Task: estimate the HSE06 result for a (111) film of SrH2 (about 10 Å thick, with Br for the outermost H).
Answer: computed minimum direct band gap 4.434 eV

Q: What does PBEsol give for a neutral phosphorus vacancy in Si<sub>3</sub>P<sub>4</sub> (I-43d) (28-atom cell, Si-rich) (remark: doubtful: it includes the strain energy of another functional's geometry)?
A: The E<sub>form</sub> is 1.99 eV.

Task: estimate the PBE+D3(BJ) result for a sheet of Zn<sub>2</sub>NCl (P3m1) (1 layer).
Answer: mean nearest-neighbor separation 2.056 Å, thickness between the outermost atoms 3.526 Å and lattice constant a 3.440 Å

Task: estimate the HSE06@PBE result for a sheet of InGa3Se4 (P21/m) (1 layer) (remark: doubtful).
Answer: EA 3.65 eV

Q: What does r2SCAN give for an aluminum dopant on a nickel site in PtNi<sub>2</sub> (P-3m1) (25% Al)?
A: The mean density of states in a window of roughly ±0.4 eV centred on E<sub>F</sub> is 0.913 states/eV per atom, the spin polarization around the Fermi energy is -48.15 %, the total magnetic moment per cell is 1.851 μB and the largest on-site spin moment is 0.888 μB.

Task: estimate the PBEsol result for a (100) slab of MgHgZnTe<sub>3</sub> (Imm2) (8.9 Å film).
Answer: EA 3.94 eV

Q: What does PBE give for the (100) surface of Hf4PtCd (C2/m) (5.8 Å film)?
A: The surface energy per unit area is 2.55 J/m2.

Task: estimate the AM05 result for SnGeSi<sub>2</sub>C<sub>4</sub> (Pm) (remark: doubtful: it includes the strain energy of another functional's geometry).
Answer: energy of mixing ΔE<sub>mix</sub> (reference states: SnSiC<sub>2</sub> and GeSiC<sub>2</sub>, both in space group R3m) 21.28 meV per atom

Task: estimate the PET-OMat-S+D3(BJ) (machine-learned potential) result for Bi2BrI5 (Cm).
Answer: K<sub>0</sub> 10 GPa

Q: What does r2SCAN give for MnFe<sub>6</sub> (C2/m)?
A: The net magnetic moment μ is 2.09 Bohr magnetons per atom.

Task: estimate the GFN1-xTB (tight binding) result for Si<sub>3</sub>CGe<sub>2</sub> (P3m1).
Answer: computed highest occupied to lowest unoccupied eigenvalue gap 0.000 eV

Q: What does PET-OMat-S (machine-learned potential) give for a neutral nitrogen vacancy in Nb<sub>2</sub>VCN<sub>2</sub> (I4/mmm) (30-atom cell, from the pure elements)?
A: The E<sub>form</sub> is 1.61 eV.

Q: What does LDA give for ZnCdRh<sub>4</sub>O<sub>8</sub> (F-43m)?
A: The m<sub>e</sub>* is 0.77 m₀.

Task: estimate the PBE result for a nickel dopant on a silicon site (next to 4 Si, 3 Ta and 1 Ti) in TiTaSi<sub>4</sub> (P-1) (1 in 24).
Answer: lattice constant a 3.549 Å, cell length b 7.085 Å, c 7.183 Å, average nearest-neighbor distance at the 8-coordinate dopant site 2.585 Å and relative change in volume per atom -1.082 %

Task: estimate the r2SCAN result for GeSb<sub>2</sub>Se<sub>4</sub> (R3m).
Answer: hole effective mass (harmonic mean over directions) 0.151 m₀

Task: estimate the revPBE+D3(BJ) result for a sheet of 3R-gallium monoselenide (1 layer).
Answer: EA 3.67 eV
Experiment gives GaSe (phase not stated) an electron affinity of 3.35 eV.

Q: What does PBE give for a (001) slab of PdTeSe (C2/m) (5.8 Å film)?
A: The mean nearest-neighbor separation is 2.550 Å, the slab thickness d between the centres of the outermost atoms is 3.039 Å and the minimum distance between any two atoms is 2.514 Å.

Task: estimate the PBE result for Bi substituting for Ge (next to 4 Ge) in SnGe (P3m1) (1 in 12).
Answer: substitution energy E<sub>sub</sub> 0.25 eV

Task: estimate the r2SCAN result for a (010) slab of brookite (titanium(IV) oxide) (13.9 Å film).
Answer: VBM depth below vacuum 8.13 eV
Experiment gives TiO2 (phase not stated) an ionisation energy of 7.3 eV.

Task: estimate the PBE result for the (001) surface of rock-salt InN (Fm-3m) (11.6 Å film) (remark: doubtful).
Answer: workfunction 4.20 eV

Task: estimate the LAK result for C3Si3N8 (Pm).
Answer: computed widest band gap in the vicinity of the Fermi level 2.952 eV and computed highest occupied to lowest unoccupied eigenvalue gap 2.952 eV

Task: estimate the PET-OMat-S (machine-learned potential) result for Si3GeC2 (Cc).
Answer: volume 13.4 Å³/atom

Q: What does LDA give for Sb substituting for W in TaWTe4 (P-6m2) (1 in 4) (remark: doubtful: it includes the strain energy of another functional's geometry)?
A: The substitution energy E<sub>sub</sub> is 2.11 eV.

Q: What does PBE0@PBE give for a (010) slab of BaNCSCl (P2<sub>1</sub>/m) (9.2 Å film)?
A: The computed minimum direct band gap is 6.038 eV.